Calculated properties

compound; space group; functional; result
CdTlK2Cl5; Immm, orthorhombic; r2SCAN+rVV10; "K 3p orbital occupancy per atom 6.0; centre of gravity of the occupied K 3p states with respect to the top of the valence band -11.55 eV; Tl 6s orbital occupancy per atom 2.0; centre of gravity of the occupied Tl 6s states with respect to the top of the valence band -3.28 eV; Tl 6p orbital occupancy per atom 0.6; Cd 4d orbital occupancy per atom 10"
SnIn3Pt4La2; P-4m2, tetragonal; r²SCAN; "Sn 5p orbital occupancy per atom 2.7; normalized first moment of the occupied Sn 5p projected density of states about EF -3.26 eV"
Cu12PtPd3; P4/mmm, tetragonal; r²SCAN; "Pd 4d orbital occupancy per atom 9.5; normalized first moment of the occupied Pd 4d projected density of states about EF -2.98 eV; Pt 5d orbital occupancy per atom 9.3; normalized first moment of the occupied Pt 5d projected density of states about EF -3.18 eV; Cu 3d orbital occupancy per atom 9.8; normalized first moment of the occupied Cu 3d projected density of states about EF -2.51 eV"
PaBiS4; P2/m, monoclinic; r2SCAN+rVV10; "Bi 6s orbital occupancy per atom 2.0; centre of gravity of the occupied Bi 6s states with respect to the top of the valence band -9.33 eV; Bi 6p orbital occupancy per atom 2.1; Pa 6d orbital occupancy per atom 2.7; Pa 5f orbital occupancy per atom 1.7; centre of gravity of the occupied Pa 5f states with respect to the top of the valence band -1.09 eV"
SnNiNd; Pnma, orthorhombic; r²SCAN; "Sn 5p orbital occupancy per atom 3.0; normalized first moment of the occupied Sn 5p projected density of states about EF -2.38 eV"
GdSrLiS3; C2/m, monoclinic; r²SCAN; "Gd 5d orbital occupancy per atom 1.8; Gd 4f orbital occupancy per atom 7.1; centre of gravity of the occupied Gd 4f states with respect to the top of the valence band -4.01 eV; S 3p orbital occupancy per atom 5.1; centre of gravity of the occupied S 3p states with respect to the top of the valence band -1.63 eV"
Sr2InGa2; C2/m; r²SCAN; "In 5s orbital occupancy per atom 1.2; normalized first moment of the occupied In 5s projected density of states about EF -5.62 eV; In 5p orbital occupancy per atom 2.4; normalized first moment of the occupied In 5p projected density of states about EF -2.42 eV; Ga 4s orbital occupancy per atom 1.3; normalized first moment of the occupied Ga 4s projected density of states about EF -5.87 eV"
Sb4O6I; C2/m; r2SCAN+rVV10; "Sb 5s orbital occupancy per atom 1.5; normalized first moment of the occupied Sb 5s projected density of states about EF -6.59 eV; Sb 5p orbital occupancy per atom 1.5; normalized first moment of the occupied Sb 5p projected density of states about EF -3.95 eV; O 2p orbital occupancy per atom 5.0; normalized first moment of the occupied O 2p projected density of states about EF -3.58 eV"
CuLa2TlSe4; Cmcm, orthorhombic; r2SCAN+rVV10; "Cu 3d orbital occupancy per atom 9.7; centre of gravity of the occupied Cu 3d states with respect to the top of the valence band -1.70 eV; Se 4p orbital occupancy per atom 4.7; centre of gravity of the occupied Se 4p states with respect to the top of the valence band -2.43 eV"
Pd5Au6; Cmmm; r²SCAN; "Pd 4d orbital occupancy per atom 9.4; normalized first moment of the occupied Pd 4d projected density of states about EF -2.04 eV; Au 5d orbital occupancy per atom 9.7; normalized first moment of the occupied Au 5d projected density of states about EF -3.58 eV"
C6H4Ag2AsNO6; P2_1, monoclinic; r2SCAN+rVV10; "As 4p orbital occupancy per atom 1.4; centre of gravity of the occupied As 4p states with respect to the top of the valence band -5.98 eV; O 2p orbital occupancy per atom 4.7; centre of gravity of the occupied O 2p states with respect to the top of the valence band -4.49 eV; N 2p orbital occupancy per atom 1.8; centre of gravity of the occupied N 2p states with respect to the top of the valence band -9.24 eV"
PtNiTl2O6; C2/m, monoclinic; r2SCAN+U; "Pt 5d orbital occupancy per atom 7.6; normalized first moment of the occupied Pt 5d projected density of states about EF -3.97 eV; O 2p orbital occupancy per atom 4.9; normalized first moment of the occupied O 2p projected density of states about EF -3.61 eV"
PaGaKBr6; P-31c, trigonal; r2SCAN+rVV10; "Pa 5f orbital occupancy per atom 1.8; centre of gravity of the occupied Pa 5f states with respect to the top of the valence band -1.26 eV; Br 4p orbital occupancy per atom 5.3; centre of gravity of the occupied Br 4p states with respect to the top of the valence band -3.43 eV"
PaCsGeO5; C2/c, monoclinic; r²SCAN; "Ge 4s orbital occupancy per atom 0.6; centre of gravity of the occupied Ge 4s states with respect to the top of the valence band -6.73 eV; Ge 4p orbital occupancy per atom 1.0; centre of gravity of the occupied Ge 4p states with respect to the top of the valence band -3.47 eV; O 2p orbital occupancy per atom 4.8; centre of gravity of the occupied O 2p states with respect to the top of the valence band -1.80 eV"
Rh2PdTe4; C2/m, monoclinic; r²SCAN; "Pd 4d orbital occupancy per atom 9.3; normalized first moment of the occupied Pd 4d projected density of states about EF -3.21 eV; Rh 4d orbital occupancy per atom 8.4; normalized first moment of the occupied Rh 4d projected density of states about EF -2.72 eV; Te 5s orbital occupancy per atom 1.8; normalized first moment of the occupied Te 5s projected density of states about EF -11.95 eV"
Al4Zn3Ba2Si; P-4m2, tetragonal; r²SCAN; "Si 3p orbital occupancy per atom 3.2; normalized first moment of the occupied Si 3p projected density of states about EF -3.20 eV"
D019 SnNi3; -; r²SCAN; "Ni 3d orbital occupancy per atom 8.9; normalized first moment of the occupied Ni 3d projected density of states about EF -1.83 eV; Sn 5s orbital occupancy per atom 1.4; normalized first moment of the occupied Sn 5s projected density of states about EF -8.67 eV; Sn 5p orbital occupancy per atom 3.0; normalized first moment of the occupied Sn 5p projected density of states about EF -4.46 eV"
Mn3NbTa2; P4/mmm, tetragonal; r²SCAN; "Ta 5d orbital occupancy per atom 4.0; normalized first moment of the occupied Ta 5d projected density of states about EF -2.84 eV; Nb 4d orbital occupancy per atom 4.3; normalized first moment of the occupied Nb 4d projected density of states about EF -2.77 eV; Mn 3d orbital occupancy per atom 6.0; normalized first moment of the occupied Mn 3d projected density of states about EF -1.90 eV"
C10H20O4; P-1, triclinic; r2SCAN+rVV10; "C 2p orbital occupancy per atom 2.9; centre of gravity of the occupied C 2p states with respect to the top of the valence band -4.22 eV; H 1s orbital occupancy per atom 0.7; centre of gravity of the occupied H 1s states with respect to the top of the valence band -4.89 eV; O 2p orbital occupancy per atom 4.6; centre of gravity of the occupied O 2p states with respect to the top of the valence band -3.38 eV"
BiLa3S6; R-3, rhombohedral; r2SCAN+rVV10; "La 5d orbital occupancy per atom 1.7; La 4f orbital occupancy per atom 0.2; centre of gravity of the occupied La 4f states with respect to the top of the valence band -1.35 eV; Bi 6s orbital occupancy per atom 2.0; centre of gravity of the occupied Bi 6s states with respect to the top of the valence band -9.58 eV; Bi 6p orbital occupancy per atom 2.1"
PdMnSc2C; P4/mmm, tetragonal; r²SCAN; "Sc 3d orbital occupancy per atom 1.8; normalized first moment of the occupied Sc 3d projected density of states about EF -2.25 eV; Mn 3d orbital occupancy per atom 5.5; normalized first moment of the occupied Mn 3d projected density of states about EF -2.98 eV; Pd 4d orbital occupancy per atom 9.3; normalized first moment of the occupied Pd 4d projected density of states about EF -3.11 eV"
Al4MnHgSe8; P-4, tetragonal; r2SCAN+rVV10; "Hg 5d orbital occupancy per atom 10; centre of gravity of the occupied Hg 5d states with respect to the top of the valence band -6.29 eV; Mn 3d orbital occupancy per atom 5.3; centre of gravity of the occupied Mn 3d states with respect to the top of the valence band -2.47 eV; Al 3p orbital occupancy per atom 1.7; Se 4p orbital occupancy per atom 4.7"
PdK2Br4Cl2; C2/m, monoclinic; r2SCAN+rVV10; "K 3p orbital occupancy per atom 6.0; centre of gravity of the occupied K 3p states with respect to the top of the valence band -12.05 eV; Pd 4d orbital occupancy per atom 8.4; centre of gravity of the occupied Pd 4d states with respect to the top of the valence band -3.65 eV; Br 4p orbital occupancy per atom 5.4; centre of gravity of the occupied Br 4p states with respect to the top of the valence band -1.59 eV"
In5AgS8; P-42m, tetragonal; r2SCAN+rVV10; "Ag 4d orbital occupancy per atom 9.8; centre of gravity of the occupied Ag 4d states with respect to the top of the valence band -2.65 eV; In 5s orbital occupancy per atom 0.9; centre of gravity of the occupied In 5s states with respect to the top of the valence band -6.69 eV; In 5p orbital occupancy per atom 1.5; S 3p orbital occupancy per atom 4.6"
RbCsGeOS2; C2/m, monoclinic; r2SCAN+rVV10; "Cs 5p orbital occupancy per atom 6.0; centre of gravity of the occupied Cs 5p states with respect to the top of the valence band -7.15 eV; Rb 4p orbital occupancy per atom 6.0; centre of gravity of the occupied Rb 4p states with respect to the top of the valence band -9.95 eV; Ge 4s orbital occupancy per atom 0.9; centre of gravity of the occupied Ge 4s states with respect to the top of the valence band -8.52 eV"
Ce2LiN3; Immm, orthorhombic; r²SCAN; "Ce 5d orbital occupancy per atom 1.8; centre of gravity of the occupied Ce 5d states with respect to the top of the valence band -2.26 eV; Ce 4f orbital occupancy per atom 0.9; centre of gravity of the occupied Ce 4f states with respect to the top of the valence band -1.10 eV; N 2p orbital occupancy per atom 3.9; centre of gravity of the occupied N 2p states with respect to the top of the valence band -1.66 eV"
K2SbO6P; Pnma, orthorhombic; r²SCAN; "K 3p orbital occupancy per atom 6.0; centre of gravity of the occupied K 3p states with respect to the top of the valence band -11.20 eV; Sb 5s orbital occupancy per atom 0.7; centre of gravity of the occupied Sb 5s states with respect to the top of the valence band -8.46 eV; Sb 5p orbital occupancy per atom 1.1; centre of gravity of the occupied Sb 5p states with respect to the top of the valence band -4.99 eV"
FeRh2Ir; Cmmm; r²SCAN; "Fe 3d orbital occupancy per atom 6.4; normalized first moment of the occupied Fe 3d projected density of states about EF -3.69 eV; Rh 4d orbital occupancy per atom 8.3; normalized first moment of the occupied Rh 4d projected density of states about EF -3.07 eV; Ir 5d orbital occupancy per atom 7.9; normalized first moment of the occupied Ir 5d projected density of states about EF -3.60 eV"
Gd2SiO5; P2_1/c, monoclinic; r²SCAN; "O 2p orbital occupancy per atom 5.0; centre of gravity of the occupied O 2p states with respect to the top of the valence band -2.07 eV"
LaLi3As2; P-3m1, trigonal; r²SCAN; "La 5d orbital occupancy per atom 2.0; La 4f orbital occupancy per atom 0.2; centre of gravity of the occupied La 4f states with respect to the top of the valence band -1.15 eV; As 4s orbital occupancy per atom 1.6; centre of gravity of the occupied As 4s states with respect to the top of the valence band -9.78 eV; As 4p orbital occupancy per atom 4.4"
ScHfB4; Immm; r²SCAN; "Sc 3d orbital occupancy per atom 1.9; normalized first moment of the occupied Sc 3d projected density of states about EF -2.68 eV; Hf 5d orbital occupancy per atom 2.9; normalized first moment of the occupied Hf 5d projected density of states about EF -3.31 eV; B 2p orbital occupancy per atom 2.5; normalized first moment of the occupied B 2p projected density of states about EF -4.04 eV"
LiCs2As; Cmcm, orthorhombic; r2SCAN+rVV10; "Cs 5p orbital occupancy per atom 5.9; centre of gravity of the occupied Cs 5p states with respect to the top of the valence band -9.60 eV; As 4s orbital occupancy per atom 1.8; centre of gravity of the occupied As 4s states with respect to the top of the valence band -8.44 eV; As 4p orbital occupancy per atom 4.8; centre of gravity of the occupied As 4p states with respect to the top of the valence band -0.43 eV"